r²SCAN run on amorphous In-Ga-Zn oxide (In:Ga:Zn = 3:1:1), Ga atom (bonded to 4 O; 3.27 Å from the defect) at interstitial H (charge -1; as a hydroxyl; nearest metals In at 2.4 Å, In at 2.5 Å, In at 2.9 Å, Ga at 2.9 Å and Ga at 3.3 Å) (remark: such values missed their lab check; a learned potential made the glass; metals trap two of the electrons, and in HSE06 such forms are almost never as stable as charge +1) finished: ⁷¹Ga C_Q = 19.8 MHz, electric-field-gradient (EFG) asymmetry η = 0.55
LAK on r2SCAN geometries run on amorphous InGaZnO4 of low density (5.24 g/cm³), Ga atom (bonded to 4 O; 3.53 Å from the defect) at an O vacancy (charge +2; the missing O was bonded to 1 Ga and 2 Zn; nearest metals Zn at 1.9 Å, Zn at 2.0 Å, Ga at 2.2 Å, Zn at 3.3 Å and Ga at 3.5 Å) (remark: such values missed their lab check; a learned potential made the glass; the sign means little, as η is near 1) finished: ⁷¹Ga C_Q = -20.6 MHz